Simulation summary

Formula; System; Functional; Remark; Energy barrier from the adsorbed state [eV]; TS energy relative to separated reactants [eV]
Si(111), with one H on each top Si atom; etch step (*Si)SiCl3 + HF(g) + H2O(g) → *SiH + H2O(g) + SiCl3F(g) (HF breaking the last Si-Si back bond, with H2O as the proton's relay), 1.15 nm² cell; ωB97M-V//r2SCAN+rVV10 with a CCSD(T) cluster correction; "r2SCAN+rVV10 missed its lab check on barriers; a higher saddle may lie on the way; the saddle covers only a later part of the step"; 2.32; 1.62